Task: estimate the DD-r2SCANH with spin-orbit coupling result for Hg2ZnS3 (Cmc21).
Answer: calculated band-gap energy 1.36 eV